First-principles data

r2SCAN predicts that P diffusion along the [1-100] symmetric tilt boundary with a (11-21) boundary plane in hcp Ru (remark: this method missed its lab check) has a relative energy of substitutional P, referenced to the most stable P state there of 0.00 eV, a ΔE(P_Ru–V_Ru) vs. the lowest-energy P configuration there of 1.45 eV and a ΔE of the P interstitial or interstitialcy vs. the most stable P configuration there of 2.66 eV.